Calculated properties

- ferroelectric o-phase (Pca21) ZrO2 (111) layer between two grounded Ru (0001) contacts, single-domain film of 8 cation planes, atomically sharp contacts to hcp ruthenium strained to match it, polarization with respect to the cubic fluorite phase: LDA on r²SCAN+rVV10 geometries (remark: the same calculation in r2SCAN+rVV10 missed its lab check; includes any change in the interface's bonding) ferroelectric modulation of the electron barrier height (polarisation away from minus towards the electrode) -0.23 eV